DFT results

compound, system, method, remark, shortest F(adsorbate)–Zn(surface) bond length [Å], max. F-Zn bond length (adsorbate-substrate) [Å], height relative to the topmost heavy atom of the surface before adsorption [Å]
"fluorinated w-ZnO(10-10), 11.9 F nm⁻²", "F atom (bonded to 2 Zn of the surface) of reacted ClF3 (split into ClF2 (on O and Zn) and F (on Zn)), coverage 0.75 × 10¹⁴ cm⁻²", r2SCAN+rVV10, "the surface is metastable, as it has a lower form; other products may be lower", 1.99, 2.11, -0.8